According to rev-vdW-DF2, the reaction RhCp(CO)2* → Rh(cyclo[CCHCHCHCH])(CO)2* + H* on Rh(100) (remark: this method missed its lab check) has a saddle-point energy with respect to the gaseous reactant of -3.62 eV.